formula  symmetry  case  functional  isomer shift against Ru metal (Ru) [mm/s]  quadrupole coupling (Ru) [mm/s]  field gradient Vzz (Ru) [×10²¹ V/m²]  field gradient's asymmetry (Ru)
Sc₃NbRu₄  I4/mmm  Mössbauer signal from 99Ru nuclei  r2SCAN meta-GGA  -0.07  0.01  0.159  0.11
ZnRuTeO₆  P4₂nm  Mössbauer signal from 99Ru nuclei  r2SCAN meta-GGA  -0.26  1.33  17.1  0.06
Zr3RuO  Cmcm  99Ru Mössbauer spectrum  r2SCAN meta-GGA  0.16  0.90  11.6  0.82
Ti₂RuAl  P4/mmm  Mössbauer signal from 99Ru nuclei  r2SCAN meta-GGA  0.06  -0.12  -1.49  0.00
V2RuC  R-3m  99Ru Mössbauer spectrum  r2SCAN meta-GGA  0.02  -0.28  -3.62  0.00
Y₃RuZn₂  P4/mmm  Mössbauer signal from 99Ru nuclei  r2SCAN meta-GGA  -0.12  0.23  3.00  0.00
TbRuAsO  P4/nmm  99Ru Mössbauer spectrum  r2SCAN meta-GGA  -0.47  0.37  4.78  0.00
Mo3Ru2N  P4132  99Ru Mössbauer spectrum  r2SCAN meta-GGA  0.11  -0.07  -0.92  0.00